First-principles data

We ran RPBE//r2SCAN+rVV10 on the reaction O-H* + TiCl4 → O-TiCl3* + HCl (first ligand exchange) on 4H-polytype SiC(0001) carrying one OH on every surface Si atom (0.98 nm² surface cell) (remark: not checked against measurements; on the hexagonally stacked one of this polytype's two terraces) and found that its E_ads before reaction (negative = bound) is 0.23 eV, its ΔE_rxn (separated reactants → separated products) is 0.88 eV, its E(separated products) − E(separated reactants) at the best site found is 0.62 eV, its ΔE (separated reactants → adsorbed products, before desorption) is 0.87 eV and its energy of desorption of the volatile reaction product is 0.01 eV. When a Zn atom (bonded to 5 O at 1.93 to 2.41 Å) in amorphous In-Ga-Zn-O (In:Ga:Zn = 1:3:6) (undefected host, quenched structure no. 6) is calculated with LAK on r2SCAN geometries (remark: such values missed their lab check; a learned potential made the glass), the QCC C_Q for Zn-67 is 18.5 MHz. When the reaction Mo(N(CH3)2)3(NH3)* → Mo(HN(CH3)2)(N(CH3)2)2(NH2)* on Mo/N-terminated β-Mo2N(001) is calculated with optB88-vdW//rev-vdW-DF2 (remark: the same calculation in rev-vdW-DF2 missed its lab check; only an estimate, as no saddle converged; further bonds break past the saddle), the ETS − EIS, with the adsorbed reactant as initial state is 1.14 eV. We ran optB88-vdW//rev-vdW-DF2 on the reaction Al(CH3CH(CH2)CH3)3* → Al(CH3CH(CH2)CH3)2* + CH3CH(CH2)CH3* on Al-terminated θ-CuAl2(001) precovered with 7.1 Cl per nm² (1.83 nm² surface supercell) (remark: the same calculation in rev-vdW-DF2 missed its lab check on clean surfaces' barriers; the surface itself rearranges; the layer rearranges into a higher form than its reference, and a lower one may exist; any barrier to entering the layer is left out) and found that its transition-state energy referenced to the vapour-phase reactant is -0.43 eV. When the band of the Si-H stretch of SiH bonded to Ge and two Si (one mode per cell) at the reacting site after the step SiHCl3(g) → SiCl3* + H* (at the two atoms of one dimer (bare Si and bare Ge)) on clean 2×1-reconstructed Si(001) surface (2.4 nm² supercell) is calculated with PBEsol (remark: the product may have lower forms), the ⟨d⟩ of the stretching bonds is 1.506 Å. We ran RPBE on a 4-atom Sb cluster on bare CoSi2(111), ending in a Si-Co-Si trilayer (lowest form found, unreacted with the surface) (remark: the same calculation in r2SCAN+rVV10 missed its lab check) and found that its per-atom dissociation energy of the supported cluster into isolated adatoms is -0.25 eV, its E_detach (one atom to an isolated adatom) is -0.55 eV, its average binding energy per atom of the supported cluster, free-atom reference (positive = bound) is 3.03 eV and its E_frag (2 + 2 atoms, fragments adsorbed) is 0.12 eV. We ran r2SCAN ΔSCF on r2SCAN+rVV10 geometries on a W atom (bonded to 5 Cl, and to 2 Mo of the surface) of intact adsorbed WCl5 on pristine molybdenum (110) substrate (adsorption density 0.89 nm⁻²) (remark: not checked against measurements; at best metastable, as a reacted form is lower; less sure for a transition metal in a compound) and found that its XPS chemical shift of W 4f7/2 vs. W bonded to 6 F in WF6(g) (adsorbate-free surface work function added) is -9.63 eV, its initial-state W 4f7/2 binding energy shift (vs. W bound to 6 F in gaseous WF6, work function of the adsorbate-free surface added) is -5.15 eV and its final-state (FS) term of the W 4f7/2 CLS (ref. W bound to 6 F in WF6 gas, adsorbate-free surface WF added) is -4.48 eV. We ran ωB97M-V/SMD//B3LYP-D4 with no outer waters on the aqueous species Ge(HPO4)(H2PO4)(OH)3(H2O)²⁻ (octahedral, singlet, ligand bound by 2 phosphoryl O, protonated at phosphoryl O ×3; ligand, in any protonation state: phosphate) and found that its lowest Wiberg bond order from Ge to the ligand's phosphoryl O is 0.48, its max Ge–O(phosphoryl, ligand) WBI is 0.51, its minimum Ge–OH Wiberg bond order is 0.57, its maximum Ge–OH Wiberg bond index is 0.64 and its WBI for the Ge–O_water bond is 0.35. When a Ca-on-Ga substitution next to a Ge-on-Ga substitution in α-GaN (charge +1, spin 1/2, about C1 symmetry, nucleus: Ga with 4 N at 1.93 to 1.95 Å, 3.37 Å from the atom with the most spin) is calculated with DD-PBE0 on HSE06 geometries (remark: the isotropic part lacks core polarization), the gallium-69 contact hyperfine constant is -12.2 MHz and the ⁶⁹Ga anisotropic hyperfine parameter b (A∥ = a + 2b) is 0.52 MHz. We ran r2SCAN on HSE06 geometries on Co on Ga's site in zinc-blende GaAs (F-43m) (charge -1, spin 3/2, about Td symmetry) and found that its total spin population on the As atoms is 0.43 electrons, its total spin population on the Co atoms is 2.38 electrons and its total spin population on the Ga atoms is 0.19 electrons. We ran HSE06 + transition-state theory with a kT/h prefactor on a Si dangling bond bonded to two Si atoms and one Ge atom near the SiO2/strained Si0.75Ge0.25(110) interface, Si0.75Ge0.25 at the in-plane lattice constant of Si (0.8 Å into the Si0.75Ge0.25 from interface 2, total charge 0, reaction: Si• + H2O → Si-OH + H) (remark: one path at one site in one model; the bonds that change differ from those named; the released atom ends up bonded, not free; an end point may not be fully relaxed; not checked against measurements) and found that its log10 of the ZPE-corrected reverse rate constant in s⁻¹ at 125 °C is 8.5 and its log10 of the ZPE-corrected reverse rate constant in s⁻¹ at 400 °C is 10.5. We ran r2SCAN+rVV10 on polar orthorhombic ZrO2 (space group Pca2_1) with 9.38% of the cations replaced by La and 9.38% by V (stress-free, Zr26La3V3O64 SQS supercell, one configuration) (remark: the polar phase is strongly distorted) and found that its mean Born dynamical charge of La is 4.36 e, its mean Born dynamical charge of Zr is 5.43 e, its mean Born dynamical charge of V is 5.30 e and its mean Born dynamical charge of O is -2.66 e. We ran HSE06 on r2SCAN geometries on an O atom (bonded to 3 In and 1 Ga; 3.86 Å from the defect) at interstitial H (charge +1; as a hydroxyl; nearest metals Zn at 2.4 Å, Ga at 2.5 Å, In at 2.7 Å, Zn at 2.8 Å and Zn at 2.9 Å) in amorphous In-Ga-Zn-O (In:Ga:Zn = 1:2:1) (remark: such values missed their lab check; a learned potential made the glass) and found that its C_Q (e²qQ/h) of ¹⁷O is 2.78 MHz. We ran r2SCAN+rVV10 on r2SCAN geometries on cleavage through a sheet of In on Si sites in the (001) plane of MoSi2 (I4/mmm) (C11b structure, 2.44 In per nm² or 1 per 4 primitive cells of the plane, neutral cell, cut between atomic planes 1.33 Å apart, with Si outermost on both sides) (remark: not checked against measurements) and found that its change in rigid work of separation per In atom relative to the pure crystal is -1.64 eV, its σ_max of the rigid traction–separation curve (estimated at the r²SCAN peak position) is 31.0 GPa and its relative change in cohesive strength vs. the pure crystal (estimated at the r2SCAN peak-stress separation) is -14.7 %. We ran r2SCAN with a full core hole on an O atom (neighbours Ga at 1.85 Å (which has 3 O), Zn at 1.93 Å (5 O), In at 2.07 Å (5 O); 2.33 Å from the defect) at an O vacancy (charge 0; the missing O was bonded to 1 In and 2 Ga; nearest metals Ga at 1.1 Å, Ga at 1.7 Å, In at 2.6 Å, In at 3.0 Å and Zn at 3.3 Å) in amorphous In-Ga-Zn-O (In:Ga:Zn = 2:1:1) (spectral broadening 1 eV, measured ZnO peak used as the energy calibration standard) (remark: such values missed their lab check; a learned potential made the glass) and found that its E_onset (O K-edge, σ = 0.25 Mb) is 530.87 eV, its normalized first moment of the O K-edge XAS spectrum over 528–548 eV is 538.94 eV, its O K-edge NEXAFS peak position (1st of 5) is 531.6 eV, its photon energy of O K-edge absorption peak 2 of 5 is 534.7 eV, its energy position of peak 3 of 5 in the O K-edge absorption spectrum is 537.2 eV and its photon energy of the 4th of 5 absorption maxima at the oxygen K edge is 539.3 eV. When the protolytic cleavage of a ligand from GaF3 by (CH3)3CNH2 yielding Ga((CH3)3CNH)F2 and HF in the gas phase is calculated with collision-limit rate theory on CCSD(T)//ωB97X-D3(BJ) (remark: the same calculation in ωB97M-V missed its lab check on rates; no saddle was found, and the real rate may be far lower; the pair may be trapped as a complex), the decadic logarithm of an upper limit on the reaction rate constant in cm³ per molecule per second at 100 °C in the high-pressure limit is -11.5, the decadic logarithm of an upper limit on the reaction rate constant in cm³ per molecule per second at 200 °C in the high-pressure limit is -11.2, the decadic logarithm of an upper limit on the reaction rate constant in cm³ per molecule per second at 300 °C in the high-pressure limit is -11.0 and the decadic logarithm of an upper limit on the reaction rate constant in cm³ per molecule per second at 400 °C in the high-pressure limit is -10.8.